Calculated properties

crystal; space group; case; theory; remark; result
MoO2Cl2 adsorbed at the bare (110) facet of RuAl; -; coverage 1.00 per nm², intact; vdW-DF2; "the same calculation in r2SCAN+rVV10 missed its lab check; partly dissociated, with a bond stretched by over 18%; at best metastable, as a reacted form is lower in r2SCAN+rVV10"; E_ads (negative for stable adsorption) -1.92 eV
β-trisilicon tetranitride; -; Mg(Si), neutral, 2 unpaired electrons, 1e20 defects/cm³; r²SCAN + T-matrix and Boltzmann transport; "this method missed its lab check; leaves out scattering by the defect's spin or reorientation; this method makes the pure crystal's conductivity far too high; the force constants are rough; sensitive to a small gap between the defect's levels"; "average phonon-defect scattering rate at 2 THz due to the mass difference only 0.0023 ns⁻¹; average phonon-defect scattering rate at 3 THz due to the mass difference only 0.016 ns⁻¹; average phonon-defect scattering rate at 4 THz due to the mass difference only 0.039 ns⁻¹; average phonon-defect scattering rate at 6 THz due to the mass difference only 0.25 ns⁻¹; average phonon-defect scattering rate at 8 THz due to the mass difference only 0.95 ns⁻¹; average phonon-defect scattering rate at 12 THz due to the mass difference only 1.4 ns⁻¹"
gaseous AlBr3(CO); -; name: tribromo(carbonyl)aluminium; ωB97M-V//ωB97X-D3(BJ); -; "contribution of bromine 4p atomic orbitals to the molecular orbital that loses an electron on vertical ionization 100 %; rms radius of the hole orbital for vertical ionization 2.5 Å"
aqueous-phase [MnF2(H2O)4]; -; octahedral, sextet; B3LYP-D4/C-PCM with no outer waters; -; "O-H bond distance (most positive H) 0.971 Å; zero-point energy 254.6 kJ/mol; CN_Mn 6"
pristine Ru(0001); -; "reaction Ru(tmm)(CO)3 → Ru(tmm)(CO)2* + CO* (Ru(tmm)(CO)3 = tricarbonyl(trimethylenemethane)ruthenium) at a full inhibitor layer of trimethylamine (bound by NMe3 → C3H8N* + ½ H2; 3.2 per nm²), less one molecule per cell,, 1.57 nm² cell"; r²SCAN+rVV10; the inhibitors move aside, over an unknown barrier; transition-state Bader charge of the reacting C atom 0.47 e
the reaction Mo(CH2CHCH2)Cp(CO)2* + O* → MoCp(CO)2* + CH2CH(CH2)O* on Mo(321); -; -; RPBE//rev-vdW-DF2; "the barrier may be far too high, as the path may not begin at the reactant's lowest pose; only an estimate, as no saddle converged"; ΔE‡ from the separately adsorbed reactants 2.50 eV
one Cl atom replacing one O atom in a-InGaZnO4 cooled at a rate of 3 K ps⁻¹; -; at an O site originally bonded to Ga at 1.85 Å, Zn at 1.96 Å, In at 2.16 Å, In at 2.38 Å, Fermi level at the conduction band minimum, against ½Cl2 and ½O2; DD-PBE0; "a learned potential made the glass; not checked against measurements; one site in one model"; "formation energy in charge state +1 3.41 eV; formation energy in charge state -1 4.12 eV"
the gas-phase abstraction BBr3 + SiCl3 → BBr2 + SiBrCl3; -; -; ωB97X-D3(BJ); -; "activation entropy at 298 K and 1 bar relative to the separated reactants on the doublet surface -173.3 J/(mol K); ZPE correction to the doublet barrier height measured from the isolated reactants 0.7 kJ/mol"
rutile TiO2; -; (101) film at -2% biaxial strain, space group P21/c, the ideal rutile cell's axes, single domain at 0 K and fixed strain; r²SCAN+rVV10 with PBEsol's Born charges and ε∞; "this method missed its lab check; functionals disagree over twofold along one direction; undoped rutile TiO2 comes out much too soft"; "minimum principal static relative permittivity 147; middle eigenvalue of the static dielectric tensor 161; static relative permittivity ε_r (maximum principal value) 296"
Si-doped tetragonal ZrO2 (P42/nmc) with 3.12% of the cation sites substituted; -; stress-free, one quasi-random Zr31SiO64 cell; r²SCAN+rVV10; -; "average effective coordination number of Si 4.0; average bond length of Si 1.677 Å; average effective coordination number of Zr 6.6; average bond length of Zr 2.150 Å; average effective coordination number of O 3.2; average bond length of O 2.120 Å"
gas-phase reaction TeHPh → Te + C6H6; -; -; ωB97M(2)//PBE0-D3(BJ); "not checked against measurements; spin-orbit coupling is treated only roughly"; enthalpy change of the reaction at 298 K 73.6 kJ/mol
hydrogen interstitial defect in amorphous In-Ga-Zn oxide of metal composition In:Ga:Zn = 3:2:1; -; mean over sites; HISS; "a learned potential made the glass; not checked against measurements; some of its traps are shallow in r2SCAN, and may ionise in a larger cell"; "trap depth E_c − E_t (+/-) -0.47 eV; (+1/-1) charge transition level below the conduction band minimum, after any downhill hop in each charge state -0.47 eV"
a Si dangling bond (backed by two C and one N) near the interface of nitrided SiO2 on 4H-SiC(11-20); -; 0.6 Å into the 4H-SiC from interface 2, total charge 0, reaction: Si• + HF → Si-F + H; r²SCAN+rVV10; "one path at one site in one model; not checked against measurements"; "energy of the initial state with respect to the neutral dangling bond plus free HF 0.08 eV; apparent activation energy relative to the separated neutral dangling bond and gas-phase HF 0.80 eV; E_FS − E(DB⁰) − E(HF, gas) -0.84 eV; ΔE of reaction, isolated reactants to isolated products -0.74 eV"
monoclinic (P21/c) ZrO2 with Y on 6.25% of the cation sites and Nb on 6.25% of the cation sites; -; clamped to the polar phase's (001) plane at -2% biaxial strain, in its own lowest orientation, one quasi-random Zr28Y2Nb2O64 cell; r²SCAN; not checked against measurements; "orientationally averaged static dielectric constant, clamped cell 19.8; static relative permittivity perpendicular to the film plane, strain held fixed, long axis along the normal and twofold axis lying in the plane 16.5; ⟨ε_∞⟩ 4.92; lowest principal low-frequency permittivity at constant strain, electronic plus ionic 16.3; median principal value of the static relative permittivity tensor, constant strain 21.3; ε_max^S (static, largest principal value) 22.0"
1L CuInP2S6 (CuInP2S6 structure type); -; at +2% biaxial strain, relaxed from a polar start, dipole pointing up; HSE06 on r²SCAN+rVV10 geometries; not checked against measurements; "E_v(K) vs. top-surface vacuum level -6.596 eV; E_CBM at Γ w.r.t. the vacuum above the top surface -3.993 eV"
Hf-substituted perovskite SrTiO3 (1 Hf on Ti sites per 4 formula units); -; (111) film at +2% biaxial strain, space group P1; PBEsol; "not checked against measurements; for one orientation of the dopants"; "lowest Γ-point optical phonon frequency (20-atom cell, no LO-TO splitting) 40 cm⁻¹; highest Γ-point optical phonon frequency (20-atom cell, without LO-TO splitting) 803 cm⁻¹"
unsupported (0001) nanosheet of 10 cation layers taken from the wurtzite polymorph of GaN (P6_3mc); -; 2×2 cell, with 3 × (OH⁻ added on the positive face and H⁺ added on the negative face) per 35 Å² cell; r²SCAN+rVV10; not checked against measurements; "vertical distance from cation layer 7 to cation layer 8, counted from the surface with positive bound charge 2.592 Å; vertical distance from cation layer 8 to cation layer 9, counted from the surface with positive bound charge 2.592 Å; vertical distance from cation layer 9 to cation layer 10, counted from the surface with positive bound charge 2.599 Å"
HfZrO4; Pc; N on O's site, an ordered alloy, in its lowest form at each charge; r²SCAN; not checked against measurements; "relaxation volume of the defect with charge +2, electron chemical potential at the VBM 6.4 Å³; charge-state +2 relaxation volume, Fermi level pinned to the conduction band edge 10.6 Å³"
a-InGaZnO (In:Ga:Zn = 1:1:2); -; "O atom (of a hydroxyl; neighbours Ga at 1.89 Å (which has 4 O), Zn at 2.16 Å (3 O), In at 2.50 Å (6 O); H at 0.966 Å; 0.97 Å from the defect) at interstitial H (charge -1; as a hydroxyl; nearest metals Ga at 2.5 Å, Zn at 2.8 Å, In at 2.9 Å, Ga at 3.0 Å and Zn at 3.3 Å)"; HSE06 ΔSCF on r²SCAN geometries; "a learned potential made the glass; metals trap two of the electrons, and in HSE06 such forms are almost never as stable as charge +1; includes a lasting rearrangement of the glass; without the cell's charged background, about 0.2 eV higher per unit of positive charge"; O 1s core-level binding energy shift relative to the O average in the defect-free film 1.62 eV
CF3C(O)CC(O)CFO adsorbed on Cu(111); -; -; r²SCAN+rVV10//rev-vdW-DF2; the same calculation in rev-vdW-DF2 missed its lab check; energy of formation from H2O(g), CH4(g), HF(g) and H2(g) 10.46 eV
clean m-HfO2(-111); -; "surface Hf atom (bonded to 6 O, and to F of the adsorbate; 0.9 Å below the adsorbate-free surface's top heavy atom; one of 2 alike) beside intact adsorbed octafluorocyclobutane, coverage 0.76 per nm²"; PBEsol ΔSCF on r²SCAN+rVV10 geometries; "its lab check passed, but had no case like this; less sure for a transition metal in a compound"; Hf 4f7/2 BE shift from the substrate signal -0.03 eV
one Co atom on a free-standing pristine TaS2 monolayer with the trigonal prismatic 1H structure; -; at the transition state for passing through; rev-vdW-DF2; -; "normal distance to the central plane of the 2D layer 0.09 Å; q_Bader(Co) 0.23 e; local magnetic moment on the Co atom from Hirshfeld partitioning 0.41 μ_B; total spin moment M_tot 0.62 μ_B; shortest Co–S distance d_min 2.29 Å; shortest Co–Ta distance d_min 2.32 Å"
cubic yttrium(III) oxide; Ia-3; Cl(O), in its lowest form at each charge; HSE06; "the supercell may bias an open shell's anisotropy; not checked against measurements"; "lowest of the three principal elastic dipole components, charge -1, Fermi level pinned to the VBM (positive = lattice dilation) 11.1 eV; middle eigenvalue of the elastic dipole tensor, charge state -1, E_F at the valence band maximum (positive for lattice expansion) 14.6 eV; largest elastic dipole eigenvalue at charge -1, Fermi energy at the valence-band maximum (positive if the lattice expands) 21.3 eV"
gas-phase reaction HfCpCl3 + Si(OOH)(OSiH3)3 → Hf(OOSi(OSiH3)3)Cl3 + CpH; -; "second reactant: a molecular model of a hydroperoxide; surface modeled: silica"; transition-state theory with Eckart tunneling on ωB97M-V//ωB97X-D3(BJ); "not checked against measurements; another of the model's groups binds in the highest saddle, which may lie too low; part of the path wasn't followed, so the barrier may be higher"; "log10 k at 100 °C (high-pressure limit, k in cm³ molecule⁻¹ s⁻¹) -24.6; log10 k at 200 °C (high-pressure limit, k in cm³ molecule⁻¹ s⁻¹) -23.3; log10 k at 300 °C (high-pressure limit, k in cm³ molecule⁻¹ s⁻¹) -22.4; log10 k at 400 °C (high-pressure limit, k in cm³ molecule⁻¹ s⁻¹) -21.7"
gaseous tantalum pentabromide (TaBr5); -; Ta atom (bonded to 5 Br), isolated molecule; RPBE ΔSCF on r²SCAN+rVV10 geometries; "its lab check passed, but lacked some of these elements; less sure for a transition metal in a compound"; ΔBE(Ta 4f7/2) vs. gas-phase TaCl5 (reference Ta bonded to 5 Cl) -0.72 eV
Si(110) covered by a monolayer of hydrogen (one atom bound to each uppermost Si); -; reaction Si-H* + SiHCl3 → Si-SiCl3* + H2, 1.25 nm² cell; r²SCAN+rVV10; -; "H-H separation at the saddle point (bond formed in the reaction) 1.14 Å; Si-Si separation at the saddle point (bond formed in the reaction) 2.70 Å; shorter of the two scissile silicon–hydrogen bond distances at the transition state 1.64 Å; silicon–hydrogen distance in the transition state for the longer of the two such bonds broken in the reaction 1.87 Å; lower bound on the magnitude of the imaginary vibrational frequency at the transition state 1227 cm⁻¹"
amorphous In2O3; -; "O atom (bonded to 4 In; 3.37 Å from the defect) at an O vacancy holding one H (charge +1; as H on metal; the missing O was bonded to 3 In; nearest metals In at 2.2 Å, In at 2.2 Å, In at 2.3 Å, In at 3.8 Å and In at 3.8 Å)"; r²SCAN; "not checked against measurements; a learned potential made the glass; without the cell's charged background, about 0.2 eV higher per unit of positive charge; with the core hole its sign may differ"; "O 1s binding energy shift in the initial-state approximation, relative to the O mean in the pristine film 0.47 eV; O 1s BE shift (initial state only, same atom, defective minus pristine) 0.08 eV"
the gas-phase dissociative electron attachment e⁻ + TiBr → Ti + Br⁻; -; -; ωB97M-V//ωB97X-D3(BJ); "not checked against measurements; a ground state's spin is unsure"; thermodynamic threshold energy at 0 K 0.38 eV
gaseous SnF3⁺; -; singlet, cation of: tin trifluoride; ωB97X-D3(BJ); -; "harmonic vibrational frequency of mode 1 of 6 (ascending order) 139 cm⁻¹; harmonic vibrational frequency of mode 2 of 6 (ascending order) 144 cm⁻¹; harmonic vibrational frequency of mode 3 of 6 (ascending order) 157 cm⁻¹; harmonic vibrational frequency of mode 4 of 6 (ascending order) 705 cm⁻¹; harmonic vibrational frequency of mode 5 of 6 (ascending order) 766 cm⁻¹; harmonic vibrational frequency of mode 6 of 6 (ascending order) 767 cm⁻¹"
conversion of the ring species cyclo[C(CF3)CHC(CF3)OSiHO]* to cyclo[C(CF3)CHC(CF3)OSiO]* with release of H* onto Ir(211); -; -; r²SCAN+rVV10//rev-vdW-DF2; not checked against measurements; energy of reaction with all species adsorbed separately -0.87 eV
amorphous SiO2 with 4.1 Si-CH3 per nm²; -; "O atom (in C3H6O; bonded to C, and to Si of the surface) of reacted acetone (turned into C4H9O (with CH3 from the slab, on Si)), coverage 0.69 per nm²"; r²SCAN ΔSCF on r²SCAN+rVV10 geometries; "not checked against measurements; one small patch, and a learned potential made the glass; other products may be lower"; "core-level O 1s binding-energy shift (relative to O bonded to C in gaseous acetone) -0.78 eV; initial-state part of the O 1s shift (relative to O bonded to C in gaseous acetone) 0.28 eV; final-state (screening) part of the O 1s shift (relative to O bonded to C in gaseous acetone) -1.06 eV"
bare TiN(100) slab; -; "tricarbonyl(1,3-cyclohexadiene)ruthenium adsorbed on a full inhibitor layer of butanal (bound by butanal → C4H7O* + ½ H2; 5.6 per nm²), less one molecule per cell,, 1.78 nm² cell"; r²SCAN+rVV10; its electronic state is in doubt; "shortest carbon–hydrogen distance, from the molecule to an inhibitor 2.49 Å; precursor Ru height above the top non-hydrogen atom of the undisturbed layer 1.8 Å; net QTAIM (Bader) charge of the adsorbed species 0.00 e"